DFT results

* cubic gallium(III) arsenide, K replacing Ga (KGa): DD-RSH-CAM (remark: a charge may not be stable; unreliable, as a larger cell changes the relaxation energy greatly) lattice relaxation energy for hole capture by the -2 charge state 0.37 eV
* anatase titania, N replacing O (NO), net spin 2 μB at charge +3 and 1 μB at charge +2, in a metastable form at charge +2: DD-r2SCAN (remark: one charge is never the lowest (negative U); such values missed their lab check) reorganisation energy λ for q = +3, starting at the q = +2 equilibrium geometry 1.40 eV, reorganisation energy λ for q = +2, starting at the q = +3 equilibrium geometry 1.47 eV
* 4H-silicon carbide, H–C complex (H$_\text{i}$–C$_\text{i}$), net spin 0 μB at charge +1 and 1 μB at charge 0: DFT-r2SCAN (remark: such values missed their lab check) reorganisation energy λ for q = +1, starting at the q = 0 equilibrium geometry 0.42 eV, S$_{HR}$ in charge state +1, from the geometry of charge state 0 5.0, effective harmonic phonon energy of the q = +1 potential energy curve in the +1/0 configuration coordinate diagram 77 meV, reorganisation energy λ for q = 0, starting at the q = +1 equilibrium geometry 0.43 eV, S$_{HR}$ in charge state 0, from the geometry of charge state +1 5.0, effective harmonic phonon energy of the q = 0 potential energy curve in the +1/0 configuration coordinate diagram 80 meV
* 2H-aluminum nitride, vacancy–S complex (VAl–SN), net spin 2 μB at charge 0 and 1 μB at charge -1, in a metastable form at charge -1: DD-r2SCAN (remark: such values missed their lab check) reorganisation energy λ for q = 0, starting at the q = -1 equilibrium geometry 0.83 eV, S$_{HR}$ in charge state 0, from the geometry of charge state -1 13, effective harmonic phonon energy of the q = 0 potential energy curve in the 0/-1 configuration coordinate diagram 58 meV, reorganisation energy λ for q = -1, starting at the q = 0 equilibrium geometry 0.85 eV, S$_{HR}$ in charge state -1, from the geometry of charge state 0 12, effective harmonic phonon energy of the q = -1 potential energy curve in the 0/-1 configuration coordinate diagram 62 meV